Calculated properties

crystal, case, method, shortest Ti-S distance (center to ligand) [Å], longest Ti-S distance (center to ligand) [Å], smallest S-Ti-S angle [degrees], largest S-Ti-S angle [degrees]
gaseous Ti(SH)4⁺, "doublet, cation of: tetrakis(sulfanyl)titanium", ωB97X-D3(BJ), 2.210, 2.317, 77, 121